hexagonal Al3IrRu2Sc3 (space group P-62m, no. 189) by rev-vdW-DF2 (remark: doubtful: it includes the strain energy of another functional's geometry) → enthalpy of formation -0.7 eV/atom
monoclinic ZnRh2La2 (space group C2/c, no. 15), (001)-oriented surface, 3.8 Å thick film by HISS → workfunction 2.8 eV